We ran r²SCAN, averaged at 300 K on orthorhombic Ga₂AsSeI (space group Pmn2₁) and found that its average hole effective mass is 0.83 m_0.